Calculations on zinc-blende gallium mononitride with DFT (r2SCAN) yield a density of 6.11 g/cm³, an energy above competing phases of 7 meV/atom and a cohesive energy of 4.46 eV/atom. As measured, GaN (F-43m) has a density of 6.095 g/cm³ (zincblende). As measured, GaN (wurtzite, P63mc) has a cohesive energy of 4.48 eV per atom.
Calculations on LaGaGeO5 [Pbam] with DFT (r2SCAN) yield a density of 6.27 g/cm³, an energy above competing phases of 13 meV/atom and a cohesive energy of 5.68 eV/atom.
With r2SCAN+rVV10, we obtain for trifluorosulfonium tetrafluoroborate ((SF<sub>3</sub>)(BF<sub>4</sub>)) [R3, rhombohedral] a density of 1.92 g/cm³, an energy above competing phases of 31 meV/atom and a cohesive energy of 4.09 eV/atom.
Calculations on wurtzite manganous oxide [P6<sub>3</sub>mc, hexagonal] with DFT (r2SCAN) yield a density of 4.58 g/cm³, an energy above competing phases of 8 meV/atom and a cohesive energy of 4.94 eV/atom. In the lab, MnO (Fm-3m) shows a density of 5.37 g/cm³ (296 K) and a cohesive energy of 915.1 kJ/mol, or 4.742 eV per atom (298.15 K, atomisation enthalpy at 298 K).
With DFT (r2SCAN), we obtain for RuBe<sub>2</sub> [P-62m, hexagonal] a density of 6.94 g/cm³, a cohesive energy of 5.06 eV/atom and a states at Fermi level of 0.099 per eV per atom.
Calculations on L21 ScPt<sub>2</sub>In with DFT (r2SCAN) yield a density of 13.01 g/cm³, a cohesive energy of 5.44 eV/atom and a states at Fermi level of 0.429 per eV per atom.
With DFT (r2SCAN), we obtain for NiAs-type baria [P6<sub>3</sub>/mmc, hexagonal] a density of 6.20 g/cm³, an energy above competing phases of 15 meV/atom and a cohesive energy of 5.18 eV/atom. In experiments on BaO (Fm-3m), the density is 5.992 g/cm³ and the cohesive energy is 235 kcal/mol (six-coordinate structure).
With r2SCAN+rVV10, we obtain for PtGeS [Pmn2<sub>1</sub>, orthorhombic] a density of 9.49 g/cm³ and a cohesive energy of 5.07 eV/atom.
With DFT (r2SCAN), we obtain for Sc<sub>3</sub>Ti<sub>4</sub>N<sub>8</sub> [R-3m, rhombohedral] a density of 4.53 g/cm³, an energy above competing phases of 52 meV/atom, a cohesive energy of 6.49 eV/atom and a states at Fermi level of 0.13 per eV per atom.
Calculations on GdNi<sub>14</sub>O<sub>16</sub> [P4/mmm, tetragonal] with r2SCAN+U yield a density of 6.80 g/cm³ and an energy above competing phases of 82 meV/atom.
With r2SCAN+rVV10, we obtain for dilithium acetylide (Li<sub>2</sub>C<sub>2</sub>) [P6<sub>3</sub>/mmc, hexagonal] a density of 1.30 g/cm³, an energy above competing phases of 120 meV/atom and a cohesive energy of 4.63 eV/atom. In the lab, Li2C2 (orthorhombic, Immm) shows a density of 1.3 g/cm³.
With DFT-PBEsol, we obtain for Sc<sub>2</sub>SeS [P6<sub>3</sub>/mmc, hexagonal] a density of 4.57 g/cm³, an energy above competing phases of -37 meV/atom and a states at Fermi level of 0.33 per eV per atom.
Calculations on BaO2 [Pnnm] with DFT (r2SCAN) yield a density of 5.19 g/cm³, an energy above competing phases of 68 meV/atom and a cohesive energy of 4.59 eV/atom. Experimentally, BaO2 (tetragonal, I4/mmm) has a density of 5.43 g/cm³.
With DFT (r2SCAN), we obtain for CuBSeS [Cc, monoclinic] a density of 4.99 g/cm³, an energy above competing phases of 35 meV/atom and a cohesive energy of 4.20 eV/atom.
With DFT (r2SCAN), we obtain for Be2WSiN4 [R3m] a density of 6.84 g/cm³, an energy above competing phases of 122 meV/atom and a cohesive energy of 5.96 eV/atom.
With DFT (r2SCAN), we obtain for Heusler Fe<sub>2</sub>TiAl a density of 6.38 g/cm³ and a states at Fermi level of 0.78 per eV per atom.
Calculations on La<sub>2</sub>MgSiO<sub>6</sub> [R-3, rhombohedral] with DFT (r2SCAN) yield a density of 6.40 g/cm³, an energy above competing phases of 38 meV/atom and a cohesive energy of 6.57 eV/atom.
Calculations on Ba<sub>2</sub>Ta<sub>6</sub>Nb<sub>9</sub>O<sub>32</sub> [R-3, rhombohedral] with DFT (r2SCAN) yield a density of 7.18 g/cm³, an energy above competing phases of -14 meV/atom, a cohesive energy of 7.07 eV/atom and a states at Fermi level of 0.17 per eV per atom.
With DFT (r2SCAN), we obtain for Mg<sub>16</sub>Cr<sub>3</sub>S<sub>19</sub> [R3, rhombohedral] a density of 2.90 g/cm³, an energy above competing phases of 18 meV/atom and a cohesive energy of 4.00 eV/atom.
Calculations on ZrSnO<sub>4</sub> [Cmmm, orthorhombic] with DFT (r2SCAN) yield a density of 6.06 g/cm³, an energy above competing phases of 38 meV/atom and a cohesive energy of 6.15 eV/atom.
With r2SCAN+rVV10, we obtain for Rb<sub>3</sub>Cd<sub>7</sub>TlIn<sub>3</sub>Sb<sub>13</sub> [R3m, rhombohedral] a density of 5.95 g/cm³, an energy above competing phases of 12 meV/atom and a cohesive energy of 2.41 eV/atom.
With r2SCAN+rVV10, we obtain for Be<sub>2</sub>(NH<sub>3</sub>)B<sub>4</sub>N<sub>4</sub>F<sub>4</sub> [R3, rhombohedral] a density of 1.96 g/cm³, an energy above competing phases of 16 meV/atom and a cohesive energy of 5.61 eV/atom.
Calculations on Ti<sub>2</sub>NbN<sub>4</sub> [Cmmm, orthorhombic] with DFT-PBEsol yield a density of 5.43 g/cm³, an energy above competing phases of 201 meV/atom and a states at Fermi level of 0.22 per eV per atom.
With r2SCAN+U, we obtain for TiV<sub>2</sub>O<sub>6</sub> [P4<sub>2</sub>/m, tetragonal] a density of 4.48 g/cm³ and an energy above competing phases of 14 meV/atom.